DFT results

Q: What does DFT-r2SCAN give for a (10-10) slab of Zr3RhPd2Al3 (No. 189) (18.5 Å thick film)?
A: The average nearest-neighbour interatomic distance is 2.640 angstrom, the separation of the film's two opposite outermost atomic planes is 16.79 angstrom and the shortest interatomic distance is 2.525 angstrom.